wurtzite AlN (#186) ((10-10) plane strained biaxially by -0.8%) was studied in GGA-PBEsol, where its CBM effective mass equals 0.30 mₑ.
BaPbZr2O6 (Pmm2) was studied in PBE+SOC, where its CBM effective mass equals 1.00 mₑ.
CsSrBr3 (Pnma) was studied in r²SCAN, where its CBM effective mass equals 0.36 mₑ.
Within optB88-vdW, tetragonal AgBr5Li4 (#139) (under 1 GPa) is found to have a CBM effective mass of 0.38 mₑ.
Within PBE+D4, double perovskite AlO6SbSr2 (+0.75% [110] uniaxial strain) is found to have a CBM effective mass of 0.25 mₑ.
tetragonal Ag2LiPS4 (#121) was studied in LAK, where its CBM effective mass equals 1.18 mₑ.
orthorhombic Hf3O8Zr (#25) was studied in GLLB-SC, where its CBM effective mass equals 1.19 mₑ.
Within PBE+D3(BJ), trigonal C5Si (#156) ((0001) plane strained biaxially by +1.5%) is found to have a CBM effective mass of 0.43 mₑ.